DFT results

Crystal  Symmetry  System  Theory  Remark  Lowest zone-center optical phonon frequency (negative if imaginary) [cm⁻¹]
SbNbO4  Cmmm  at 12 GPa  PET-OMat-S (machine-learned potential)  -  -136.1
LiBaBi  No. 189  uniaxial [0001] strain of -1%  SevenNet-0 (machine-learned potential)  -  29.83
NbWAl6  No. 123  pressure: 16 GPa  DFT (PBEsol)  -  141.0
KLaSn2O6  No. 123  -  DFT (PBEsol)  doubtful  35.57